formula  space group  case  functional  remark  result
B–O bond scission via acidic hydrolysis with H₃O⁺(aq) in the B(OH)₂–OSi(OH)₃ cluster model of borosilicate glass  -  6 extra explicit H2O, [etchant] = 1 M, associative pathway  B3LYP-D4/C-PCM  this method missed its lab check; probably too high, as the hydronium must stay beside the bond  Gibbs energy rise at 25 °C (between the two points that set ωB97M-V's barrier) 45.1 kJ/mol
a-SiO₂ surface at a coverage of 4.1 F nm⁻²  -  etch step (*O)SiF3 + *Si-F → *O-*Si + SiF4(g), where the two that stay were already bonded before the step (SiF4 leaving, with a neighbour's F; once the site has reacted with 1 HF), surface Si with pre-reaction bonds to F of 1.56, 1.57 and 1.57 Å and to O of 1.61 Å, of which the 1.61 Å one breaks, lateral cell area 1.45 nm²  HSE06-D3(BJ)//r²SCAN+rVV10 with a ωB97M-V cluster correction  r2SCAN+rVV10 missed its lab check on desorption; one patch of a glass that a learned potential made; one site of one small amorphous model; the surface is metastable, as it has a lower form  reaction energy (to the separated products) 3.34 eV
polar orthorhombic (Pca21) ZrO₂ with Ba on 6.25% of the cation sites and compensating vacancies on 3.12% of the O sites  -  (111) layer under equibiaxial strain of 0%, one Zr₃₀Ba₂O₆₂ special quasi-random cell, domain-wall-free switching through Pbcm with oxygen displaced across the cation layers  r²SCAN+rVV10  -  volume per cation site (at the transition state) 34.09 Å³; calculated band gap (at the transition state) 3.9 eV
amorphous In-Ga-Zn oxide (In:Ga:Zn = 5:1:3)  -  Ga atom (bonded to 4 O; 3.65 Å from the defect) at an O vacancy holding one H (charge -1; as H on metal; the missing O was bonded to 2 In and 2 Zn; nearest metals Zn at 1.7 Å, Zn at 2.0 Å, In at 2.3 Å, In at 2.4 Å and Ga at 3.5 Å)  r²SCAN  such values missed their lab check; a learned potential made the glass; it may ionize in a larger cell; metals trap two of the electrons, and in HSE06 such forms are almost never as stable as charge +1  quadrupole coupling C_Q of ⁷¹Ga -6.8 MHz; field-gradient asymmetry η 0.23
rutile MgF₂  #136  iridium on the magnesium site  r²SCAN  the spin is unsure  local moment on the Ir atom (charge +2, in its PAW sphere) 0.76 μB; local moment on the Ir atom (charge 0, in its PAW sphere) 0.84 μB; local moment on the Ir atom (charge -1, in its PAW sphere) 1.72 μB; local moment on the Ir atom (charge -2, in its PAW sphere) 0.87 μB
reaction Sc(acac)3(g) + SiH4(g) → ScSi(s) + 9/4 CH3C(O)CHCCH2(g) + 15/4 CO(g) + 23/4 H2(g)  -  acac: acetylacetonate  ωB97M(2) with measured sublimation enthalpies and rev-vdW-DF2's formation energy of the solid  the same calculation in ωB97M-V missed its lab check  reaction enthalpy at 298 K 12.84 eV
intermetallic NbAl₃  #139  V_Nb–N complex, N neighboring 5 Al, incl. Nb vacancy formation, μ_N from N₂(g), μ_Nb from pure Nb  RPBE on rescaled r²SCAN geometries  not checked against measurements  solution energy (without zero-point energy) 2.23 eV; solution energy (with zero-point energy from r2SCAN) 2.24 eV
Ga-Zn-O in the amorphous phase (Ga:Zn at. ratio 1:2)  -  Zn atom (bonded to 4 O at 1.96 to 2.04 Å), pristine, quenched model 5  LAK on r²SCAN geometries  such values missed their lab check; a learned potential made the glass  quadrupole coupling C_Q of ⁶⁷Zn 24.0 MHz
baddeleyite-type HfO₂  -  zirconium on the hafnium site paired with barium on the hafnium site, charge -1, spin 1/2, about C1 symmetry, nucleus: Hf with 7 O at 1.98 to 2.31 Å, 2.29 Å from the atom with the most spin  r²SCAN on HSE06 geometries  this charge is never the stable one; the isotropic part lacks core polarization  isotropic ¹⁷⁷Hf hyperfine coupling a -18.4 MHz; axial ¹⁷⁷Hf hyperfine coupling b (A∥ = a + 2b) -0.59 MHz
bare Ir(111)  -  intact adsorbed Ir(acac)3, coverage 0.63 per nm²  r²SCAN on r²SCAN+rVV10 geometries  -  work function with the adsorbate 3.81 eV
cubic TiSrO₃  #221  rhodium on the strontium site  G0W0 from r²SCAN + r²SCAN relaxation energies  less sure for a partly filled d or f shell; a charge may not be stable; the host's gap is unsure; not converged with the cell's size; not checked against measurements  transition level above valence band (+1/0) 2.42 eV; transition level above valence band (0/-1) 2.54 eV
HfSiO4  I41/amd  vacancy of O next to a vacancy of O, charge -2, atom: Hf with 5 O at 2.12 to 2.51 Å and 2 Si at 2.65 to 2.75 Å, 1.6 Å from the defect  PBEsol ΔSCF on r²SCAN geometries  such values missed their lab check, which had only other elements; the frozen core may make Hf's shifts 10 to 20% too large  core-level Hf 4f binding-energy shift (relative to the perfect crystal) -2.52 eV
gallium nitride (GaN)  -  fluorine in an interstitial position paired with manganese on the gallium site, charge +2, spin 1/2, about Cs symmetry, nucleus: Mn with 4 N at 1.56 to 1.90 Å, part of the defect and with the most spin  PBEsol on HSE06 geometries  may be spin-contaminated  net spin on the atom (in its Voronoi cell) 0.952 electrons
clean C54-TiSi₂(001)  -  Mo atom (bonded to O and 4 Cl, and to 2 Si and Ti of the surface) of intact adsorbed MoOCl4, adsorbate coverage of 0.64 per nm²  PBEsol ΔSCF on r²SCAN+rVV10 geometries  not checked against measurements; the thin slab distorts; the surface is metastable, as it has a lower form; partly dissociated, with a bond stretched by over 18%; at best metastable, as a reacted form is lower; about the mean of a spin-split line; less sure for a transition metal in a compound  core-level Mo 3d5/2 binding-energy shift (relative to Mo bonded to O and 4 Cl in gaseous MoOCl4, after adding the adsorbate-free surface's work function) -7.31 eV
Au  #225  substitutional antimony  r²SCAN  -  Bader charge of Sb 0.67 e; magnetic moment of Sb 0 μB; relaxation volume 7.2 Å³; shortest Sb-Au distance 2.96 Å
amorphous oxide with a metal composition of In:Ga:Zn = 2:1:3  -  O atom (bonded to 3 In and 1 Zn; 3.28 Å from the defect) at an O vacancy (charge 0; the missing O was bonded to 2 In, 1 Ga and 1 Zn; nearest metals In at 2.3 Å, In at 2.4 Å, Zn at 2.5 Å, Ga at 3.0 Å and Zn at 3.2 Å)  LAK on r²SCAN geometries  such values missed their lab check; a learned potential made the glass  quadrupole coupling C_Q of ¹⁷O 2.57 MHz
amorphous oxide with a metal composition of In:Ga:Zn = 3:2:1  -  O atom (of those within 4 Å) whose 1s level changes most at an O vacancy (charge 0)  LAK with a full core hole on r²SCAN geometries  such values missed their lab check; a learned potential made the glass; some sites may ionize in a larger cell; some sites aren't minima in HSE06; some sites include a lasting rearrangement of the glass  onset of the O K-edge absorption (where the cross-section reaches 0.25 Mb, with 1 eV broadening, calibrated to ZnO's measured peak, mean over 32 sites) 531.63 eV; onset of the O K-edge absorption (where the cross-section reaches 0.25 Mb, with 1 eV broadening, calibrated to ZnO's measured peak, lowest of 32 sites) 530.18 eV; onset of the O K-edge absorption (where the cross-section reaches 0.25 Mb, with 1 eV broadening, calibrated to ZnO's measured peak, highest of 32 sites) 532.87 eV; scatter (1σ) of the onset of the O K-edge absorption (over 32 sites) 0.61 eV; onset of the O K-edge absorption (where the cross-section reaches 0.25 Mb, with 1 eV broadening, calibrated to ZnO's measured peak, mean over the 7 sites where it's bonded to 2 In and 1 Ga) 531.66 eV; onset of the O K-edge absorption (where the cross-section reaches 0.25 Mb, with 1 eV broadening, calibrated to ZnO's measured peak, mean over the 3 sites where it's bonded to 3 In) 530.83 eV
gaseous Ta(NtBu)H  -  name: (tert-butylimido)hydridotantalum  binary-encounter-Bethe (BEB) theory on G0W0 levels//ωB97X-D3(BJ)  not checked against measurements; a ground state's spin is unsure; spin-contaminated; lacks the spin-orbit correction  total electron-impact ionization cross section at 50 eV 20.5 Å²; total electron-impact ionization cross section at 70 eV 21.0 Å²; total electron-impact ionization cross section at 100 eV 20.1 Å²; total electron-impact ionization cross section at 200 eV 15.5 Å²; total electron-impact ionization cross section at 500 eV 8.97 Å²; total electron-impact ionization cross section at 1000 eV 5.40 Å²
hafnium zirconium oxide (HfZrO₄)  #7  vacant oxygen site paired with tungsten on the hafnium site, ordered alloy, lowest-energy configuration for each charge state  DD-r²SCAN  not checked against measurements  lowest principal value of the elastic dipole (positive if it expands the crystal) (charge +4, Fermi level at the valence band top) -11.6 eV; middle principal value of the elastic dipole (positive if it expands the crystal) (charge +4, Fermi level at the valence band top) 1.8 eV; highest principal value of the elastic dipole (positive if it expands the crystal) (charge +4, Fermi level at the valence band top) 11.3 eV
Ga-Zn-O in the amorphous phase (Ga:Zn at. ratio 1:5)  -  Zn atom (bonded to 4 O; 2.65 Å from the defect) at an O vacancy (charge +2; the missing O was bonded to 5 Zn; nearest metals Zn at 2.3 Å, Zn at 2.3 Å, Zn at 2.4 Å, Zn at 2.6 Å and Zn at 2.7 Å)  r²SCAN  not checked against measurements; a learned potential made the glass; includes a lasting rearrangement of the glass; without the cell's charged background, about 0.2 eV higher per unit of positive charge; with the core hole its sign may differ  initial-state Zn 1s binding-energy shift (relative to its element's mean in the defect-free film) -0.04 eV; initial-state Zn 1s binding-energy shift (relative to the same atom without the defect) -0.56 eV
anatase TiO₂  -  nickel on the titanium site, charge -2, spin 1, about D2d symmetry, nucleus: Ni with 6 O at 2.01 to 2.09 Å, part of the defect and with the most spin  HSE  transition-metal guests' couplings missed their lab check; much of the isotropic part may be the PAW potential's error; the orbital term is left out, and may be large  isotropic ⁶¹Ni hyperfine coupling a 70.3 MHz
reactant complex of the gas-phase abstraction Rh(EtCp)(cod) + H → Rh(cyclo[CH2CH2CHCHCH2CHCHCH])(EtCp) + H2  -  doublet; cod: 1,5-cyclooctadiene  PW6B95-D3(BJ)//ωB97X-D3(BJ)  not checked against measurements  enthalpy at 298 K relative to the separated reactants -0.8 kJ/mol
TaC  Fm-3m  P trapped at a vacancy of C, P next to 6 Ta  r²SCAN  -  Bader charge of P -1.41 e; Bader volume of P 15.9 Å³
amorphous oxide with a metal composition of In:Ga:Zn = 1:4:1  -  H atom (of a hydroxyl; nearest O at 1.002 and 1.67 Å; its O has Ga at 1.89 Å (which has 5 O), Ga at 1.90 Å (4 O)) at interstitial H (charge -1; as a hydroxyl; nearest metals Ga at 2.3 Å, Ga at 2.4 Å, Ga at 2.6 Å, Ga at 2.7 Å and Ga at 2.8 Å)  r²SCAN  such values missed their lab check, which had only other elements; a learned potential made the glass; metals trap two of the electrons, and in HSE06 such forms are almost never as stable as charge +1; includes a lasting rearrangement of the glass  quadrupole coupling C_Q of ²H 0.186 MHz; field-gradient asymmetry η 0.12
adlayer of TiCp on Si/Ti-terminated Ti5Si3(0001)  -  supercell area of 1.44 nm²  rev-vdW-DF2  the program warned about an electronic state  work function (0.7 per nm²) 4.30 eV; mean Bader charge per adsorbate (0.7 per nm²) 0.72 e; work function (1.4 per nm²) 3.96 eV; work function (2.8 per nm²) 3.84 eV
Ta5N6  P63/mcm  Ca migration by the interstitial mechanism  PBEsol on r²SCAN geometries  not checked against measurements; a lower path may be missing; may be a little too low, as the path may rely on the cell's periodic images  migration barrier (along [001]) 8.15 eV; solution energy at the highest saddle (against bulk Ca) 8.03 eV
β-Si₃N₄(101̄0) with surface densities of 4.5 nm⁻² for NH₂ and 4.5 nm⁻² for NH  -  recoil ejection of N from the surface, single recoil event of 17.59 eV, N knocked outward at 0° to the surface normal, starting 2.70 Å below the highest atom, 3 N-Si bonds to the substrate, 1.32 nm² supercell at 0 K  r²SCAN molecular dynamics  -  kinetic energy of the N along the normal (at 47.71 fs) 1.45 eV; kinetic energy of the N along the normal (at 59.71 fs) 1.38 eV; kinetic energy of the N along the normal (at 71.71 fs) 1.36 eV
elementary step RuHCl₃* + H* → RuCl₃* + H₂* on Al/Ru-terminated RuAl(110)  -  -  harmonic transition-state theory on RPBE//rev-vdW-DF2  the path's real top is probably higher; probably too high; only an estimate, as no saddle converged  log10 of the forward rate constant in s⁻¹ (200 °C, per site at unit coverages) 5.1; log10 of the forward rate constant in s⁻¹ (300 °C, per site at unit coverages) 6.7; log10 of the forward rate constant in s⁻¹ (400 °C, per site at unit coverages) 7.9; log10 of the backward rate constant in s⁻¹ (300 °C, per site at unit coverages) 12.5
rhenium interstitial in amorphous Ru₇₀Ta₃₀  -  inserted into the largest voids, then relaxed, average over sites  PBEsol on r²SCAN geometries  the same calculation in r2SCAN missed its lab check; a learned potential made the glass; single hops understate the barrier to diffusion  barrier of the easiest single hop 1.66 eV
Ru(CH2CHCH2)2(cod) adsorbed on Ru(0001) precovered with 7.5 NH per nm²  -  1.59 nm² cell, cod: 1,5-cyclooctadiene  optB88-vdW//rev-vdW-DF2  the same calculation in rev-vdW-DF2 missed its lab check on clean surfaces; it may split as it lands; the layer has a lower arrangement that the search missed; it binds differently on the clean surface  change in adsorption energy from the clean surface (positive if weaker) 0.39 eV
interstitial H near the interface of Al2O3 on cation-terminated In0.5Ga0.5As(001)  -  5.1 Å into the amorphous Al2O3 from interface 1, the upper cation-terminated (001) face of In0.5Ga0.5As against Al2O3, bonded to 1 O at charge +1, bonded to 2 Al at charge -1, Fermi level at the VBM of In0.5Ga0.5As, against H2 molecules  HISS  one site in one model; includes a wider rearrangement of the stack; not checked against measurements  formation energy (charge +1) -1.96 eV
clean (110) surface of molybdenum  -  surface Mo atom (bonded to 10 Mo, and to N and Si of the adsorbate; 0.2 Å above the adsorbate-free surface's top heavy atom; one of 2 alike) beside intact adsorbed SiH2(NHtBu)2, adsorbate coverage of 0.65 per nm²  PBEsol ΔSCF on r²SCAN+rVV10 geometries  its lab check passed, but had no case like this; at best metastable, as a reacted form is lower  core-level Mo 3d5/2 binding energy (from the Fermi level, calibrated to one measured line) 227.82 eV; core-level Mo 3d5/2 binding-energy shift (relative to the substrate's own line) -0.08 eV